Within rVV10, C16H8F2N2Se2 (space group P21/c, #14) is found to have a mean first-shell distance at the Se site of 1.891 Å.
Bi4SnSe4 (space group C2/m, #12) was studied in DFT (r2SCAN), where its mean first-shell distance at the Se site equals 3.028 Å.
Within r²SCAN+D3(BJ), C12H8AgN5Se3 (space group C2) is found to have a mean first-shell distance at the Se site of 1.866 Å.
tungsten triselenide (WSe3) (space group C2/m, #12) was studied in DFT (PBEsol), where its mean first-shell distance at the Se site equals 2.476 Å.
Nb3VSe10 (space group Pm, #6) was studied in DFT (r2SCAN), where its mean first-shell distance at the Se site equals 2.485 Å.